* SiO2 on GaN(1-100), Si atom (bonded to 1 H at 1.44 Å and 3 O at 1.59 to 1.60 Å; bonded to the added H; 1.9 Å into the amorphous SiO2 from the interface) at an N vacancy with added 2 H (charge 0; spin moment 1 μB; 0.3 Å into the amorphous SiO2 from the interface) in a stack: PBEsol ΔSCF on HSE06 geometries (remark: atoms' shifts narrowly missed their lab check; one small model of the interface; atoms move off their sites; a lower structure may be missing; the frozen core made Si's shifts 12% too large in test molecules) initial-state part of the Si 2p shift (relative to the same atom without the defect) -0.36 eV, final-state (screening) part of the Si 2p shift (relative to the same atom without the defect) 0.09 eV